{"compound": "delafossite AgInO2", "space_group": "R-3m", "system": "Cr substituting for Ag, 7.69% Cr", "method": "RS-DDH", "remark": "doubtful: differences from other cells or methods may come from unequal k-meshes, smearings or other settings", "highest spin magnetic moment among all atomic sites [μB]": 3.369}
{"compound": "MnGaAl", "space_group": "Amm2, No. 38", "system": "Fe at the Mn position (FeMn), 1 out of 12", "method": "hybrid DFT (HSE06)", "electronic DOS in a window of about ±0.4 eV centered on the Fermi energy [states/eV per atom]": 0.340, "spin polarization around the Fermi energy [%]": -13.63, "total magnetization of the cell [μB]": 38.53, "highest spin magnetic moment among all atomic sites [μB]": 3.796}
{"compound": "Pt3Ag", "space_group": "P-6m2, No. 187", "system": "Mg at the Ag position (MgAg), 1 out of 9", "method": "DFT (r2SCAN)", "length of lattice vector a [Å]": 2.760, "c [Å]": 9.488, "doped-site bond distance d_avg, averaged over the 12 nearest neighbours [Å]": 2.792, "change in average atomic volume [%]": -0.277}
{"compound": "Au6CuSn12", "space_group": "R-3", "system": "(10-11) surface, 7.7 Å film", "method": "TM", "remark": "doubtful: it includes the strain energy of another functional's geometry", "surface formation energy [J/m²]": 0.7}
{"compound": "Sc2InAlC", "space_group": "P4/mmm, No. 123", "system": "Sn at the In position (SnIn), 1 out of 6", "method": "hybrid DFT (HSE06)", "substitution energy E_sub [eV]": -0.3}
{"compound": "Y3Sc4N7", "space_group": "Immm, No. 71", "system": "neutral vacancy on the Y sublattice (VY) (site 2 of 2), cell size N_atoms = 28", "method": "DFT-PBEsol", "computed maximum gap around the Fermi energy [eV]": 0.514, "computed ε(lowest unoccupied) − ε(highest occupied) [eV]": 0.000}
{"compound": "Sr2Pd", "space_group": "I4/mcm, No. 140", "method": "r2SCAN+SOC", "electronic DOS in a window of about ±0.2 eV centered on the Fermi energy [states/eV per atom]": 0.482}
{"compound": "HfZrV2Se8", "space_group": "C2/m, No. 12", "system": "isolated sheet, 1-layer", "method": "DFT (r2SCAN)", "remark": "doubtful: it includes the strain energy of another functional's geometry", "E_f [eV atom⁻¹]": -1.1}
{"compound": "InAl4N2P3", "space_group": "R3m", "system": "(11-20) surface, 5.5 Å film", "method": "hybrid DFT (HSE06)", "avg. NN distance rNN [Å]": 2.053, "slab thickness between the outermost nuclei [Å]": 4.368, "shortest nearest-neighbor distance [Å]": 1.790}
{"compound": "Mg3CdTa2Pd18", "space_group": "I4mm, No. 107", "method": "r2SCAN+D3(BJ)-ATM", "remark": "doubtful: it includes the strain energy of another functional's geometry", "mixing enthalpy with respect to P4/mmm Mg2TaPd9 and P4/mmm Cd2TaPd9 [meV atom⁻¹]": 1.008}
{"compound": "InAl3N2As2 (11-20) surface", "space_group": "P3m1, No. 156", "system": "7.3-Å-thick slab", "method": "DFT-PBEsol", "IP [eV]": 5.0}
{"compound": "HfZr2C3 (10-10) surface", "space_group": "P-3m1, No. 164", "system": "14.2-Å-thick slab", "method": "DFT (LDA)", "electronic DOS in a window of about ±0.2 eV centered on the Fermi energy [states/eV per atom]": 0.379}